DFT results

| compound | system | method | remark | nearest-neighbour C–O distance, charge state +4 [Å] | nearest-neighbour C–O distance, charge state +2 [Å] | nearest-neighbour C–O distance, charge state -1 [Å] | nearest-neighbour C–O distance, charge state -2 [Å] |
|---|---|---|---|---|---|---|---|
| tetragonal BTO | C interstitial defect | DD-RSH-CAM | the perfect host is probably unstable at 0 K | 1.26 | 1.37 | 1.30 | 1.32 |